DFT results

TiTaMo6 in P4/mmm by PBE → a-axis lattice constant 4.493 Å, lattice constant c 6.358 Å
In₃P₂As in P3m1 by HSE03 → theoretical band gap 0.9 eV
Tl₃ClBr₂ in P6̄m2, Pb_Tl defect (next to 6 Br), biaxially strained by -2.4% in the ordered crystal's own (0001) plane, 1 out of 12 by B3LYP (remark: doubtful: a missing or small moment may come from starting with too little spin, or none) → total magnetic moment per cell 0.000 μ_B, highest spin moment of any atom 0.000 μ_B
Li3LaCSe in P3m1, (11-20) surface, 6.1 Å film by PBEsol → ionization potential (IP) 3.2 eV